Simulation summary

[hybrid DFT (HSE06)] MAX-phase CGaNb2, hafnium at the niobium position, site fraction 1/16: density of states N(E) averaged over approximately EF ± 0.4 eV = 0.317 states/eV per atom
[r2SCAN+D3(BJ)-ATM] Ag2CuTiS4 (I-42m), neutral Ti vacancy, 40-atom cell (remark: doubtful: the average over energy may be far from the value at the Fermi level itself, and can even change the other way): density of states N(E) averaged over approximately EF ± 0.4 eV = 0.570 states/eV per atom
[DFT-PBEsol] Al4As3InP2 (Imm2), tin at the aluminum position (site 1 of 4), site fraction 1/12: substitution energy E_sub = 1.75 eV
[hybrid DFT (HSE06)] CaLa4Te5(100) surface (I4/mmm), 9.0 Å thick film: E_vac − EF = 2.77 eV